We ran HSE06 on a Cl–Sr defect pair (Cl<sub>O</sub>–Sr<sub>Zr</sub>) in monoclinic ZrO<sub>2</sub> (space group No. 14) (charge -2, spin 1/2, on the O site with 3 Zr at a mean 2.09 Å, about C1 symmetry, nucleus: Zr with 7 O at 2.06 to 2.30 Å, 3.09 Å from the atom with the most spin) (remark: hardly checked against measurements for such a metal; the orbital term is left out, and may be large; the isotropic part lacks core polarization) and found that its ⁹¹Zr anisotropic hyperfine coupling constant b (A∥ = a + 2b) is -7.39 MHz. When the etch step (*Br)3(*O)2(*OH)2La → the surface without it + LaBr3(g) (LaBr3 leaving; once the site has reacted with 3 HBr) on bare h-La<sub>2</sub>O<sub>3</sub>(0001) slab (cell area 1.20 nm²) is calculated with ωB97M-V//r2SCAN+rVV10 (remark: not checked against measurements; other bonds change too), the E<sub>rxn</sub> to the isolated products is 5.25 eV. When K diffusion by exchange with a vacancy in Pd<sub>2</sub>Si (space group No. 189) (on the Pd sublattice, in a pair with one Pd vacancy) is calculated with PBEsol on r2SCAN geometries (remark: the same calculation in r2SCAN missed its lab check), the activation energy of diffusion at a fixed vacancy concentration is 0.85 eV. We ran PBEsol on r2SCAN geometries on Au incorporated on the Si sublattice in Ni<sub>3</sub>Si (space group No. 221) (chemical-potential range limited by precipitation of the pure elements or by vacancies forming spontaneously, without other compounds as competing phases) (remark: not checked against measurements) and found that its dissolution energy of Au from bulk Au (Ni-rich) is 1.17 eV and its dissolution energy of Au from bulk Au (Si-rich) is 3.29 eV. We ran PBEsol on HSE06 geometries on a Lu–Li defect pair (Lu<sub>Hf</sub>–Li<sub>i</sub>) in baddeleyite-type HfO<sub>2</sub> (charge +1, spin 1/2, about C1 symmetry, nucleus: O with 3 Hf at 2.06 to 2.14 Å, 2.65 Å from the atom with the most spin) and found that its isotropic hyperfine parameter a for ¹⁷O is -4.79 MHz, its axial component of the ¹⁷O hyperfine tensor, (A∥ − A<sub>iso</sub>)/2 is -14.5 MHz, its C<sub>Q</sub>(¹⁷O) is 1.07 MHz and its spin-up minus spin-down electron count in the atom's Voronoi cell is 0.092 electrons. We ran ωB97M-V/C-PCM//B3LYP-D4 on the aqueous cleavage of the Ga-O bond of Ga(OH)2(H2O)-OZn(OH)(H2O)2 (a cluster model of an oxide of In, Ga, Zn or Sn, such as IGZO or ITO) by acid hydrolysis with H3O⁺ (3 further explicit waters, etchant at 1 mol/L, hydrolysis) (remark: this method missed its lab check; the metal has fewer neighbors than in many solids, so may react far more easily than its film; the metal may hold too few waters; ωB97M-V's barriers on metals are below measured ones; forms with a further bridge, which can be much lower, were left out) and found that its activation free energy at 25 °C (largest rise from the reactants or any earlier minimum) is 58.3 kJ mol⁻¹ and its log10 of the per-bond transition state theory rate in s⁻¹ at 25 °C in 1 M etchant is 2.6. We ran HSE06 on a Si vacancy near the interface of SiO2 on 4H-SiC(1-100) (2.1 Å into the 4H-SiC from interface 2, at a site bonded to 4 C) (remark: one site in one model; the defect moves or rebonds away from this site) and found that its total spin moment in charge state 0 is 0.00 Bohr magnetons and its R<sub>min</sub>(C-C) across the vacancy (charge 0) is 1.57 Å. We ran r2SCAN on interstitial B at the metastable form of the coincidence interface of Al-terminated θ-CuAl2(001) with Ta-terminated WC-type TaN(0001) (one solute atom per 1.08 nm², matched at 3:15 surface cells, rotated by 15°, TaN strained by 0.1% and -3.7%) (remark: not checked against measurements; an idealized interface, with no sites tried inside the TaN; the clean interface may be only metastable; the fracture surfaces are metastable; the host has moments that may be an artifact; the conductor would break within itself first) and found that its E<sub>seg</sub>,FS (interstitial site in bulk CuAl<sub>2</sub>, solute on the CuAl<sub>2</sub> fracture surface, negative if favourable) is -0.75 eV. When Si–N bond cleavage by F⁻ in the silicon nitride cluster model Si(NH<sub>2</sub>)<sub>2</sub>(OH)-NHSiH<sub>3</sub> in aqueous solution (with 2 extra explicit water molecules and 1 M etchant, via an associative route) is calculated with DLPNO-CCSD(T)/CBS//B3LYP-D4 plus ωB97M-V/SMD solvation (remark: this method missed its lab check), the Gibbs free energy of the reactant complex relative to the separated reactants at 25 °C is 13.5 kJ mol⁻¹, the first transition-state free energy referenced to the reactants at infinite separation (silicon–fluorine bond formation, 25 °C) is 53.4 kJ mol⁻¹, the Gibbs free energy at 25 °C of adduct intermediate Int1 referenced to the infinitely separated reactants is 21.3 kJ mol⁻¹, the G<sub>rel</sub> of the 2nd TS (H transfer, 25 °C, reference: reactants at infinite separation) is 62.0 kJ mol⁻¹, the ΔG(separated reactants → adduct Int2) at 25 °C is 61.9 kJ mol⁻¹ and the ΔG<sub>PC</sub> relative to isolated reactants (T = 25 °C) is 0.3 kJ mol⁻¹. We ran r2SCAN ΔSCF on r2SCAN+rVV10 geometries on an Al atom (in C2H5Al; bonded to 2 C, and to 2 Ta of the surface) of reacted AlMe3 (split into C2H5Al (on Ta), H (on Ta) and CH3 (on Ta)) on clean (110) surface of tantalum (at a coverage of 0.81/nm²) (remark: not checked against measurements; other products may be lower) and found that its core-level Al 2p3/2 binding-energy shift (relative to Al bonded to 3 C in gaseous AlMe3, after adding the adsorbate-free surface's work function) is -2.14 eV, its initial-state part of the Al 2p3/2 shift (relative to Al bonded to 3 C in gaseous AlMe3, after adding the adsorbate-free surface's work function) is 1.33 eV and its final-state (screening) part of the Al 2p3/2 shift (relative to Al bonded to 3 C in gaseous AlMe3, after adding the adsorbate-free surface's work function) is -3.47 eV. We ran r2SCAN+rVV10 on the reaction InMe3 → InMe2* + Me* (dissociative adsorption) on bare Ge(100), with buckled dimers (p(2×2)) (1.28 nm² cell) and found that its new In-Ge bond length in the product is 2.62 Å and its new C-Ge bond length in the product is 1.97 Å. When ZrN (space group Fm-3m) (in tension along [111], other stresses relaxed) is calculated with PBEsol (remark: past the first instability in r2SCAN), the true tensile stress at 35% strain is 89.2 GPa, the true tensile stress at 37.5% strain is 91.4 GPa, the true tensile stress at 40% strain is 92.7 GPa, the true tensile stress at 42.5% strain is 93.3 GPa, the true tensile stress at 45% strain is 92.5 GPa and the true tensile stress at 47.5% strain is 90.8 GPa. When a bilayer of ZrSSe (Se-Zr-S from the bottom) on ZrSSe (S-Zr-Se from the bottom) sliding from AbC AcB to AbC BaC stacking (stacking notation starts at the bottom, capitals mark anions) is calculated with r2SCAN+rVV10 (remark: this method missed its lab check), the shear domain wall width (Frenkel-Kontorova model) is 4.53 nm. When the reaction P-O + CH3OH → P-OCH3 + H-O of one molecule with one P-O bond in BPSG (Si<sub>28</sub>B<sub>6</sub>P<sub>4</sub>O<sub>75</sub> model, Si:B:P = 14:3:2) (one scissile bond (1.58 Å, chosen for a low TS), attacked P center bound to 4 O, leaving-group O to 1 P and 1 Si at 137° to the scissile bond) is calculated with PBE0-D3(BJ) on r2SCAN+rVV10 geometries (remark: the same calculation in r2SCAN+rVV10 missed its lab check on reaction energies; the glass is a bond-switching model), the net reaction energy E<sub>rxn</sub> (reference: molecule in vacuum and empty glass matrix, negative values favorable) is -0.62 eV. When the Ta interstitial in c-Si (defect charge +2, spin moment 3 μ<sub>B</sub>, phonon-electron scattering not included) is calculated with r2SCAN + T-matrix and Boltzmann transport (remark: this method missed its lab check on dopants that give free carriers; leaves out scattering by the defect's spin or reorientation; rough, as it's largely extrapolated to long waves), the 300 K lattice thermal conductivity at a defect density of 1E21 cm-3 is 13.8 W m-1 K-1. When randomly distributed substitutional Ru on Al sites in RuAl (space group No. 221) (Mott two-current model, 11.8 in every 100 lattice sites, equivalent to 24% of Al sites, spins initialized ferromagnetically, lattice vibrations neglected, direction-averaged) is calculated with LDA + Kubo-Greenwood on PBEsol geometries (remark: spin mixing could raise it), the residual (zero-temperature) resistivity is 131 μΩ·cm and the residual electrical resistivity normalized by defect concentration is 11 μΩ cm per % of sites.